Simulation summary

Potassium incorporated on the silicon sublattice (K_{Si}) in trinickel silicide in #221 was studied in RPBE on r²SCAN geometries (remark: not checked against measurements), where its solution energy (against bulk K and bulk Si) equals 6.65 eV.